Simulation summary

crystal & space group & case & theory & surface energy σ [J/m²] \\
\hline
Ta$_2$SiC(10$\bar{1}$2) & P6$_3$/mmc, #194 & - & r2SCAN meta-GGA & 2.47 \\
hafnium germanide (Hf$_{10}$Ge$_7$) & P$\bar{3}$1m, #162 & (2$\bar{1}$$\bar{1}$2)-oriented surface & r2SCAN meta-GGA & 1.70 \\